{"formula": "an isolated pair of neutral Y and Ba atoms", "case": "lowest electronic state found, relative to the separate atoms", "xc": "scalar-relativistic PBE0", "remark": "not checked against measurements", "interaction energy (0.8 Å apart) [eV]": 631.0, "interaction energy (0.9 Å apart) [eV]": 408.1, "interaction energy (1 Å apart) [eV]": 274.6, "interaction energy (1.1 Å apart) [eV]": 188.6, "interaction energy (1.2 Å apart) [eV]": 130.8, "interaction energy (1.3 Å apart) [eV]": 91.14}
{"formula": "an isolated pair of neutral P and La atoms", "case": "lowest electronic state found, relative to the separate atoms", "xc": "scalar-relativistic r2SCAN", "remark": "not checked against measurements", "interaction energy (0.6 Å apart) [eV]": 864.8, "interaction energy (0.7 Å apart) [eV]": 518.2, "interaction energy (0.8 Å apart) [eV]": 330.0, "interaction energy (0.9 Å apart) [eV]": 223.7}
{"formula": "isolated Zn⁰–Xe⁰ atom pair", "case": "lowest electronic state found, relative to the separated-atom limit", "xc": "scalar-relativistic PBE0", "remark": "not checked against measurements", "interaction energy (0.7 Å apart) [eV]": 767.7, "interaction energy (0.8 Å apart) [eV]": 466.2, "interaction energy (0.9 Å apart) [eV]": 284.8, "interaction energy (1 Å apart) [eV]": 177.6, "interaction energy (1.1 Å apart) [eV]": 114.1, "interaction energy (1.2 Å apart) [eV]": 75.59}
{"formula": "isolated F⁰–S⁰ atom pair", "case": "lowest electronic state found, relative to the separated-atom limit", "xc": "scalar-relativistic r2SCAN", "remark": "not checked against measurements", "interaction energy (0.1 Å apart) [eV]": 10714.0, "interaction energy (0.125 Å apart) [eV]": 7523.5, "interaction energy (0.15 Å apart) [eV]": 5559.3, "interaction energy (0.2 Å apart) [eV]": 3308.7, "interaction energy (0.25 Å apart) [eV]": 2091.4, "interaction energy (0.3 Å apart) [eV]": 1381.6}
{"formula": "an isolated pair of neutral Al and Ca atoms", "case": "lowest electronic state found, relative to the separate atoms", "xc": "scalar-relativistic r2SCAN", "remark": "not checked against measurements", "interaction energy (1 Å apart) [eV]": 78.75, "interaction energy (1.1 Å apart) [eV]": 53.10, "interaction energy (1.2 Å apart) [eV]": 35.59, "interaction energy (1.3 Å apart) [eV]": 24.09, "interaction energy (1.4 Å apart) [eV]": 16.63, "interaction energy (1.5 Å apart) [eV]": 11.73}
{"formula": "an isolated pair of neutral Cr and Sn atoms", "case": "lowest electronic state found, relative to the separate atoms", "xc": "scalar-relativistic Hartree-Fock", "remark": "not checked against measurements", "interaction energy (2.2 Å apart) [eV]": 1.070, "interaction energy (2.4 Å apart) [eV]": 0.033}
{"formula": "an isolated pair of neutral Ti and Ag atoms", "case": "lowest electronic state found, relative to the separate atoms", "xc": "scalar-relativistic Hartree-Fock", "remark": "not checked against measurements", "interaction energy (0.6 Å apart) [eV]": 999.7, "interaction energy (0.7 Å apart) [eV]": 562.0, "interaction energy (0.8 Å apart) [eV]": 329.2, "interaction energy (0.9 Å apart) [eV]": 202.3, "interaction energy (1 Å apart) [eV]": 129.1, "interaction energy (1.1 Å apart) [eV]": 84.42}
{"formula": "isolated Zr⁰–Sb⁰ atom pair", "case": "lowest electronic state found, relative to the separated-atom limit", "xc": "scalar-relativistic PBE0", "remark": "not checked against measurements", "interaction energy (2.4 Å apart) [eV]": -2.476}
{"formula": "an isolated pair of neutral Zn and Sb atoms", "case": "lowest electronic state found, relative to the separate atoms", "xc": "scalar-relativistic ωB97M-V", "remark": "not checked against measurements", "interaction energy (2.2 Å apart) [eV]": 0.627, "interaction energy (2.4 Å apart) [eV]": 0.156, "interaction energy (2.6 Å apart) [eV]": -0.104}
{"formula": "an isolated pair of neutral Mo and In atoms", "case": "lowest electronic state found, relative to the separate atoms", "xc": "scalar-relativistic r2SCAN", "remark": "not checked against measurements", "interaction energy (0.8 Å apart) [eV]": 586.3, "interaction energy (0.9 Å apart) [eV]": 358.0, "interaction energy (1 Å apart) [eV]": 228.2, "interaction energy (1.1 Å apart) [eV]": 150.3, "interaction energy (1.2 Å apart) [eV]": 101.0, "interaction energy (1.3 Å apart) [eV]": 68.30}
{"formula": "system of two uncharged W atoms in free space", "case": "lowest electronic state found, relative to the separated-atom limit", "xc": "scalar-relativistic ωB97M-V", "remark": "not checked against measurements", "interaction energy (0.45 Å apart) [eV]": 7238.3, "interaction energy (0.5 Å apart) [eV]": 5084.2, "interaction energy (0.6 Å apart) [eV]": 2569.9, "interaction energy (0.7 Å apart) [eV]": 1381.3, "interaction energy (0.8 Å apart) [eV]": 777.2, "interaction energy (0.9 Å apart) [eV]": 448.2}
{"formula": "an isolated pair of neutral H and Br atoms", "case": "lowest electronic state found, relative to the separate atoms", "xc": "scalar-relativistic MP2", "remark": "not checked against measurements", "interaction energy (0.05 Å apart) [eV]": 6785.3, "interaction energy (0.07 Å apart) [eV]": 4251.4, "interaction energy (0.1 Å apart) [eV]": 2494.6, "interaction energy (0.125 Å apart) [eV]": 1740.3, "interaction energy (0.15 Å apart) [eV]": 1266.8, "interaction energy (0.2 Å apart) [eV]": 724.7}
{"formula": "isolated Rb⁰–Zr⁰ atom pair", "case": "lowest electronic state found, relative to the separated-atom limit", "xc": "scalar-relativistic PBE0", "remark": "not checked against measurements", "interaction energy (2.2 Å apart) [eV]": 1.844, "interaction energy (2.4 Å apart) [eV]": 0.717, "interaction energy (2.6 Å apart) [eV]": 0.126, "interaction energy (2.8 Å apart) [eV]": -0.241, "interaction energy (3 Å apart) [eV]": -0.476}
{"formula": "an isolated pair of neutral Tc atoms", "case": "lowest electronic state found, relative to the separate atoms", "xc": "scalar-relativistic MP2", "remark": "not checked against measurements; far from CCSD(T), as second order isn't enough", "interaction energy (1.4 Å apart) [eV]": 14.15, "interaction energy (1.6 Å apart) [eV]": -3.457, "interaction energy (1.8 Å apart) [eV]": -10.86, "interaction energy (2 Å apart) [eV]": -12.46}
{"formula": "isolated Si⁰–Rb⁰ atom pair", "case": "lowest electronic state found, relative to the separated-atom limit", "xc": "scalar-relativistic ωB97M-V", "remark": "not checked against measurements", "interaction energy (1.1 Å apart) [eV]": 77.53, "interaction energy (1.2 Å apart) [eV]": 52.91, "interaction energy (1.3 Å apart) [eV]": 35.99, "interaction energy (1.4 Å apart) [eV]": 24.54, "interaction energy (1.5 Å apart) [eV]": 16.84, "interaction energy (1.6 Å apart) [eV]": 11.64}
{"formula": "isolated Ge⁰–Ag⁰ atom pair", "case": "lowest electronic state found, relative to the separated-atom limit", "xc": "scalar-relativistic ωB97M-V", "remark": "not checked against measurements", "interaction energy (0.3 Å apart) [eV]": 9307.2, "interaction energy (0.35 Å apart) [eV]": 6220.7, "interaction energy (0.4 Å apart) [eV]": 4357.7, "interaction energy (0.45 Å apart) [eV]": 3135.4, "interaction energy (0.5 Å apart) [eV]": 2230.6, "interaction energy (0.6 Å apart) [eV]": 1193.9}